compound & symmetry & case & method & remark & E$_{surf}$ [J/m^2] \\
\hline
Rh-Cu compound Rh$_4$Cu & #87 & (110) surface plane, 4.2 Å thick film & r²SCAN & - & 2.8 \\
Mg$_2$CdS$_3$ (magnesium cadmium sulfide) & #43 & (010) surface plane, 18.1 Å thick film & GGA-PBEsol & - & 0.5 \\
Pd-Ag compound PdAg$_3$ & #59 & (100) surface plane, 9.3 Å thick film & GGA-PBEsol & - & 1.1 \\
SrPdNiAl5 & Imm2 & (010) surface, 10.8 Å film & HSE & doubtful: it includes the strain energy of another functional's geometry & 1.4 \\
MnAuO3 & P21/m & (100) surface, 8.9 Å film & r2SCAN+rVV10 & not the ground state; doubtful: it includes the strain energy of another functional's geometry & 1.4 \\
In3Ga2P4Sb & R3m & (11-20) surface, 6.2 Å film & vdW-DF3-opt2 & doubtful: it includes the strain energy of another functional's geometry & 0.6 \\
(100)-oriented CsRbH$_2$Cl$_4$ surface & #97 & 10.7 Å thick film & r2SCAN+SOC & doubtful: it includes the strain energy of another functional's geometry & 0.1 \\
Rh-In-Sn compound Rh$_2$InSn & #139 & (100) surface plane, 6.5 Å thick film & MACE-MPA-0 (machine-learned potential) & doubtful & 0.7 \\
Mg-Pt-Pd-Al compound MgPtPdAl & #216 & (110) surface plane, 17.4 Å thick film & GGA-PBEsol & - & 1.3 \\
CuSnBiTe$_3$ (copper tin bismuth telluride) & #11 & (100) surface plane, 9.0 Å thick film & GGA-PBEsol & - & 0.3 \\
Ba-La-Au compound Ba$_2$LaAu & #99 & (110) surface plane, 5.5 Å thick film & WC & doubtful: it includes the strain energy of another functional's geometry & 0.7 \\
Ir-Cu compound Ir$_3$Cu$_2$ & #166 & (10$\bar{1}$1) surface plane, 9.2 Å thick film & r2SCAN+SOC & doubtful: it includes the strain energy of another functional's geometry & 2.6 \\
Sc$_4$InBiN$_2$ (scandium indium bismuth nitride) & #187 & (11$\bar{2}$0) surface plane, 6.6 Å thick film & PET-MAD-S 1.6 (machine-learned potential) & - & 1.2 \\
MgAgCu & P4/nmm & (100) surface, 7.6 Å film & r²SCAN & - & 1.2 \\
Li-Mo-Os-Al compound LiMoOsAl & #216 & (110) surface plane, 4.3 Å thick film & HSE & doubtful: it includes the strain energy of another functional's geometry & 2.4 \\
HfPd$_2$P$_2$ (hafnium palladium phosphide) & #164 & (11$\bar{2}$0) surface plane, 7.8 Å thick film & PET-MAD-S 1.6 (machine-learned potential) & - & 1.3 \\
Cr-Cu compound CrCu$_8$ & #139 & (001) surface plane, 7.3 Å thick film & MACE-MPA-0 (machine-learned potential) & - & 1.4 \\
TiIrGe (titanium iridium germanide) & #62 & (001) surface plane, 14.7 Å thick film & SevenNet-l3i5 (machine-learned potential) & - & 1.5 \\
Ca-La compound Ca$_4$La & #166 & (11$\bar{2}$0) surface plane, 3.8 Å thick film & r2SCAN+SOC & doubtful: it includes the strain energy of another functional's geometry & 0.7 \\
(010)-oriented Rb$_2$HOCl surface & #11 & 6.6 Å thick film & HSE & - & 0.2 \\
MgAgCuIn & F-43m & (110) surface, 9.2 Å film & GGA-PBEsol & doubtful: the cells may differ in a second way, such as a distortion that only some of them made, so their differences needn't come from the stated change & 0.8 \\
LaPdCuSn2 & P21/m & (010) surface, 11.1 Å film & PET-OMat-S (machine-learned potential) & - & 0.9 \\
AgCdAlTe$_3$ (silver cadmium aluminum telluride) & #8 & (010) surface plane, 11.1 Å thick film & HSE & - & 0.2 \\
Ca-Ga-Al compound CaGa$_3$Al & #107 & (100) surface plane, 8.6 Å thick film & r²SCAN & - & 0.8 \\
Rh-Ni-Al compound Rh$_2$NiAl$_4$ & #166 & (11$\bar{2}$0) surface plane, 10.3 Å thick film & HSE & doubtful: it includes the strain energy of another functional's geometry & 1.8 \\
Y-Ru-Sn compound YRu$_4$Sn$_6$ & #121 & (001) surface plane, 14.7 Å thick film & GGA-PBEsol & - & 1.6 \\
IrCoGe$_2$ (iridium cobalt germanide) & #225 & (110) surface plane, 4.2 Å thick film & optB86b-vdW+SOC & doubtful: it includes the strain energy of another functional's geometry & 1.0 \\
UReB$_4$ (uranium rhenium boride) & #65 & (010) surface plane, 4.6 Å thick film & rVV10+SOC & doubtful: it includes the strain energy of another functional's geometry & 3.0 \\
CoPt2 & I4/mmm & (100) surface, 4.0 Å film & vdW-DF-cx & doubtful: it includes the strain energy of another functional's geometry & 2.8 \\
Ti-Pd compound TiPd$_4$ & #87 & (001) surface plane, 7.7 Å thick film & r²SCAN & - & 1.8 \\
Cd5S2Se3 & C2 & (100) surface, 14.2 Å film & r²SCAN & - & 0.7 \\
HfZr3S6 & C2/m & (010) surface, 21.3 Å film & optB88-vdW & doubtful: it includes the strain energy of another functional's geometry & 0.9 \\